DFT results

crystal, system, functional, remark, deepest penetration of the xenon projectile beneath the uppermost slab atom (negative if it stays above that atom) [Å], projectile–Pt d_min over the whole run [Å], highest recoil energy among the slab's platinum atoms [eV]
adsorbate-free Pt(111), "one impact of a neutral 6.8 eV Xe atom, target at 0 K, bombarded at 30° to the normal, line of incidence 1.73 and 1.21 Å from two Pt atoms in the top surface plane", r2SCAN molecular dynamics, "one trajectory, not a mean", -1.61, 2.22, 1.44